| Compound | Space group | Case | Functional | Result | observed |
|---|---|---|---|---|---|
| MnP-type nickel monogermanide | - | +2% axial strain along [001] at fixed cross-section | PBEsol | frequency of the lowest Γ-point optical mode (negative values denote imaginary frequencies) 102.0 1/cm | - |
| S2SeTe3Zr3 | Cm | at a pressure of 6 GPa | r2SCAN+D3(BJ) | cell volume per atom 24.0 Å³/atom | - |
| In2Rh2Sn | P-3m1 | -1.5% (0001) biaxial strain | mBEEF | cell volume per atom 18.5 Å³/atom | - |
| rock-salt tantalum(IV) carbide | Fm-3m | -1.5% (110) biaxial strain | r2SCAN | mass per unit volume 14.71 g/cc; nearest-neighbor distance averaged over all atoms 2.198 angstrom; d_min(Ta–first shell) 2.198 angstrom; longest Ta–neighbour distance in the first coordination sphere 2.226 angstrom; out-of-plane strain normal to (110) 1.051 % | unstrained TaC (NaCl type, Fm-3m): density 14.5 g/cm³ (X-ray density) |
| ordered In0.8Al0.2P0.2As0.8 | R3m | uniaxially strained by -3% along [11-20] | r2SCAN | frequency of the lowest Γ-point optical mode (negative values denote imaginary frequencies) 33.81 1/cm | - |
| Ag3PdNi | P2/m | - | PBEsol | mass per unit volume 10.86 g/cc; nearest-neighbor distance averaged over all atoms 2.692 angstrom; unit-cell parameter a 4.802 angstrom; lattice parameter b 2.777 angstrom; unit cell dimension c 11.32 angstrom; lattice angle β of the conventional cell 97.95 deg | - |
| Al6As4InSb3 | C2/m | at a pressure of 8 GPa | LDA | density of states N(E) averaged over approximately E_F ± 0.4 eV 0.333 states/eV per atom | - |
| Cu2ZnSnSe4 (copper zinc tin selenide) | P-42m | - | mBEEF | density of states N(E) averaged over approximately E_F ± 0.4 eV 0.196 states/eV per atom | - |
| CsNO2 (caesium nitrite) | Amm2 | - | r2SCAN | formation energy -1.00 eV atom⁻¹ | CsNO2 (Pm-3m): formation enthalpy -85 kcal/mol (298 K) |
| Mo2Ge | P-3m1 | - | LDA | cell volume per atom 14.9 Å³/atom | - |
| CaNi2LiZn2 | P-3m1 | - | r2SCAN | density of states N(E) averaged over approximately E_F ± 0.2 eV 0.459 states/eV per atom | - |
| Ag2AlTi | Fm-3m | - | r2SCAN | frequency of the lowest Γ-point optical mode (negative values denote imaginary frequencies) 113.8 1/cm | - |
| BaIn2LaZn2 | P-3m1 | - | HSE06 | bulk modulus 40 GPa | - |
| GdNaSe2 | R-3m | -1.6% (0001) biaxial strain | r2SCAN | frequency of the lowest Γ-point optical mode (negative values denote imaginary frequencies) 110.7 1/cm | - |
| S2Se2Te3Zn7 | C2/m | at the lattice parameters of Sn7S2Se2Te3 | HSE06 | calculated direct band gap 0.542 eV | - |
| Hf3Sn2Ta3 | R32 | - | mBEEF | density of states N(E) averaged over approximately E_F ± 0.4 eV 1.054 states/eV per atom; mixing energy relative to Hf3Sn and Ta3Sn in the Pm-3n structure 44.62 meV atom⁻¹ | - |